With DFT-r2SCAN, we obtain for NiV₄S₈ (nickel vanadium sulfide) [C2/m] (remark: In frozen waves, with the same functional and other k-points, the mode nearest to the one at 245i cm⁻¹ lies at 286i, so that frequency is doubtful) an axial strain εa (%) at a volume strain of 1% of 0.49, a Δb/b (%) per 1% ΔV/V of 0.27 and a percent c-axis strain at 1% volumetric strain of 0.36.

With DFT-HSE06, we obtain for BaSm₂Se₄ (barium samarium selenide) [Pnma] a high-frequency dielectric constant of 6.11, a real part of the refractive index of 2.47, an optical anisotropy Δn of 0.072, a sub-bandgap reflectance of 0.180 and an electronic polarizability volume of 31.3 Å³ per formula unit.

Calculations on hexagonal C40 TiSi₂ (T = 300 K) with DFT-r2SCAN (remark: metallic, and in good metals electrons carry most of the heat; the lattice part leaves out scattering by electrons, so may be too high) yield an electronic thermal conductivity κe at 300 K estimated using the Wiedemann-Franz law of 54 W/(m·K), a κL of 22 W/(m·K), a lattice thermal conductivity κ_pure of isotopically pure material of 23 W/(m·K), a phonon thermal conductivity for a grain size of 100 nm of 14 W/(m·K), a thermal diffusivity of the lattice of 8.5 mm²/s, an isochoric heat capacity per unit volume of 2.56 MJ/(m³ K) and a specific-heat-weighted anharmonic phonon linewidth in percent of frequency of 0.31. As measured, TiSi2 (orthorhombic, Fddd) has a thermal conductivity of 0.46 W/(cm K).

With HSE06 with spin–orbit coupling, we obtain for electrons in CdZnTe2 [R3m] a (PF/τ)_max (300 K) of 1.3 ×10¹⁰ W/(m K² s), a (PF/τ)_max (600 K) of 3.6 ×10¹⁰ W/(m K² s) and a (PF/τ)_max (900 K) of 7.0 ×10¹⁰ W/(m K² s).

With DFT-r2SCAN, we obtain for melilite-type Sm₂Be₂GeO₇ an elastic constant C11 of 289 GPa, an elastic constant C12 of 123 GPa, an elastic constant C13 of 96.4 GPa, an elastic constant C33 of 270 GPa, an elastic constant C44 of 79.7 GPa and an elastic constant C66 of 97.9 GPa.

With DFT-r2SCAN, we obtain for BeZnGe₂As₄ [I-42m] (T = 300 K) a third-order force as a percentage of the second-order force for classical thermal displacements of 16, a percent of heat-carrying phonon scattering due to four-phonon processes of 8 and a coherences' conductivity κC as a percentage of total lattice thermal conductivity of 0.00.

Calculations on holes in SrMg2Ga2N4 [Cm] with HSE06 with spin–orbit coupling yield a Seebeck coefficient at 300 K and a carrier concentration of 1e+18 cm⁻³ of 717 μV K⁻¹, a Seebeck coefficient at 300 K and a carrier concentration of 1e+19 cm⁻³ of 519 μV K⁻¹, a Seebeck coefficient at 300 K and a carrier concentration of 1e+20 cm⁻³ of 326 μV K⁻¹ and a Seebeck coefficient at 300 K and a carrier concentration of 1e+21 cm⁻³ of 149 μV K⁻¹.

With DFT-r2SCAN, we obtain for β-ZrSi [Cmcm] a ΔHf of -1.0 eV/atom. Experiment gives ZrSi (FeB type, Pnma) a formation enthalpy of -0.802 eV/atom (298 K).

With DFT-r2SCAN, we obtain for the Pd 3d core level of Pd12Au3Sb [P4/mmm] (reference: palladium, in space group 225) a XPS binding energy referenced to EF of 335.19 eV, a core-level shift of 0.11 eV, a core-level shift excluding final-state screening of -0.18 eV and a relaxation contribution to the binding energy shift of 0.28 eV.

Calculations on CsPd₂F₅ (cesium palladium fluoride) [Imma] (T = 300 K) with DFT-r2SCAN yield a κL of 1.3 W/(m·K), a lattice thermal conductivity κ_pure of isotopically pure material of 1.3 W/(m·K), a phonon thermal conductivity for a grain size of 100 nm of 1.1 W/(m·K), a thermal diffusivity of the lattice of 0.60 mm²/s, an isochoric heat capacity per unit volume of 2.12 MJ/(m³ K) and a specific-heat-weighted anharmonic phonon linewidth in percent of frequency of 5.4.

Calculations on LiBeP (lithium beryllium phosphide) [P4/nmm] with HSE06 with spin–orbit coupling yield a σ/τ (undoped, 900 K) of 0.00017 ×10¹⁸ per Ω m s.

With DFT-r2SCAN, we obtain for Ca2V2O7 [P-1] (at 300 K) a phononic part of the thermal conductivity for heat flow along the crystallographic a axis of 2.8 W/(m·K), a b-direction phonon thermal conductivity kph of 2.3 W/(m·K) and a c-axis lattice thermal conductivity of 2.1 W/(m·K).